surface reaction cyclo[CH2CH2CH2CH2CH]* → cyclo[CH2CH2CH2CHCH]* + H* over the Al-terminated (10-11) plane of Ni2Al3 | rev-vdW-DF2 (remark: this method missed its lab check) | ETS − EIS, with the adsorbed reactant as initial state 1.07 eV
SiH3N(CH3)2* → N(CH3)2* + SiH3* on O-precovered, Si-terminated Mo3Si(110) (16.3 O/nm²), periodic surface cell of 1.35 square nanometres | r2SCAN+rVV10//rev-vdW-DF2 (remark: the same calculation in rev-vdW-DF2 missed its lab check on clean surfaces' barriers; the surface itself rearranges; the layer rearranges into a lower form than its reference; it may split as it lands; the barrier may be too high, as the path starts above the reactants' lowest state; counts from the reactant's rearranged layer; the top may be too high, as its layer is in a higher form than the reactant's; the search may have missed a lower arrangement of the layer; may include a further rebuilding of the surface) | ETS − EIS, with the adsorbed reactant as initial state 2.48 eV
the reaction Al(C2H5)3* → Al(C2H5)2* + C2H5* on Al-terminated θ-CuAl2(001) precovered with 2.2 Me-amd per nm², 1.83 nm² cell, Me-amd: N,N'-dimethylacetamidinate | r2SCAN+rVV10//rev-vdW-DF2 (remark: the same calculation in rev-vdW-DF2 missed its lab check on clean surfaces' barriers; the surface itself rearranges; the layer has a lower arrangement that the search missed; the barrier may be too high, as the path starts above the reactants' lowest state; the saddle has no imaginary mode on a rigid slab; the layer rearranges into a higher form than its reference, and a lower one may exist) | ETS − EIS, with the adsorbed reactant as initial state 0.35 eV
Ru(acac)2(CO)2* -> Ru(acac)2(CO)* + CO* on Ru(10-15), B precoverage 10.6 per nm², 1.69 nm² cell, acac: acetylacetonate | r2SCAN+rVV10//rev-vdW-DF2 (remark: the same calculation in rev-vdW-DF2 missed its lab check on clean surfaces' barriers; the surface itself rearranges; the search may have missed a lower arrangement of the layer; DFT didn't follow the whole path) | ETS − EIS, with the adsorbed reactant as initial state 0.75 eV | TS energy vs. gas-phase reactant -2.58 eV